Simulation summary

| Crystal | Space group | System | Method | Remark | Result |
|---|---|---|---|---|---|
| Zr3TiB2 | #8 | - | optB88-vdW | - | formation energy -0.5 eV per atom |
| Hg2SnSiAs4 | #82 | (1 0 0) facet, 9.0-Å-thick slab | r²SCAN | - | mean nearest-neighbour distance 2.522 Å; z_max − z_min of the slab's atomic positions 8.637 Å; shortest interatomic distance 2.380 Å |
| Mn2Fe5Co | #187 | (11-20) facet, 4.9-Å-thick slab | HSE | doubtful: the cells may differ in a second way, such as a distortion that only some of them made, so their differences needn't come from the stated change | E_vac − EF 3.7 eV |
| V6WO12 | #148 | - | PET-OMat-S (machine-learned potential) | without LO-TO splitting | highest optical phonon frequency at Γ 785 cm⁻¹ |
| MoCu5 | #123 | (1 1 0) facet, 5.4-Å-thick slab | GGA-PBEsol | - | surface formation energy 2.2 J/m2 |
| PdSe2 | #205 | (0 0 1) facet, 12.5-Å-thick slab | LDA | doubtful | density of states within about 0.2 eV of the Fermi energy 0.488 states/eV per atom |
| Pt8AgAu | #10 | - | GGA-PBEsol | - | formation energy 0.0 eV per atom |
| La7BiSb2N2 | I4/mmm | F substituting for N, 10% F | GGA-PBEsol | - | density of states within about 0.4 eV of the Fermi energy 0.811 states/eV per atom |